Computed values

formula, case, functional, remark, result
"SiMe3Cl adsorbed on fluorinated monoclinic HfO2(-111), with 18.3 F per nm²", "molecular adsorbate, areal density 0.76 nm⁻²", ωB97M-V//r²SCAN+rVV10, "not checked against measurements; the surface is metastable, as it has a lower form; a bond of the surface opens", adsorption energy (negative if bound) -0.76 eV
Si2H6 on (CH3)3CN/Mo(110) at a precoverage of 2.9 (CH3)3CN/nm², lateral cell area: 1.75 nm², rev-vdW-DF2, this method missed its lab check on clean surfaces; it may split as it lands, adsorption energy (negative if bound) -0.32 eV
H2S on clean β-Si3N4(0001), "molecular adsorbate, areal density 0.67 nm⁻²", RPA+rSE@PBEsol//r²SCAN+rVV10, "not checked against measurements; the surface is metastable, as it has a lower form; at best metastable, as a reacted form is lower in r2SCAN+rVV10", adsorption energy (negative if bound) -1.43 eV
"trisilylamine adsorbed on dried amorphous SiO2, with strained, exposed Si and 1.4 free OH per nm²", "molecular adsorbate, areal density 0.69 nm⁻²", HSE06-D3//r²SCAN+rVV10, "the same calculation in r2SCAN+rVV10 missed its lab check; one small patch, and a learned potential made the glass; the surface is metastable, as it has a lower form; at best metastable, as a reacted form is lower in r2SCAN+rVV10", adsorption energy (negative if bound) -1.40 eV
"acetic acid adsorbed on Si(111), with one CH3 on each top Si atom", "molecular adsorbate, areal density 0.87 nm⁻²", r²SCAN+rVV10, not checked against measurements, adsorption energy (negative if bound) -0.28 eV
Ru(0001) with adsorbed cyclo-CH2CH2CH2CH2CH2CH2CH2CH2, -, rev-vdW-DF2, this method missed its lab check, adsorption energy (negative if bound) -0.86 eV; formation energy (against CH4(g) and H2(g)) 4.61 eV
"N2H4 adsorbed on fluorinated α-Al2O3(0001), with 15.3 bridging F per nm²", "coverage 0.73 per nm², intact", HSE06-D3//r²SCAN+rVV10, not checked against measurements, adsorption energy (negative if bound) -0.26 eV
"CF2 adsorbed on hydroxylated hexagonal La2O3(0001), with 10.0 OH per nm²", "coverage 0.83 per nm², intact", RPBE-D3//r²SCAN+rVV10, "not checked against measurements; one of several forms of this termination; the surface is metastable, as it has a lower form; at best metastable, as a reacted form is lower in r2SCAN+rVV10; a bond of the surface opens", adsorption energy (negative if bound) -1.23 eV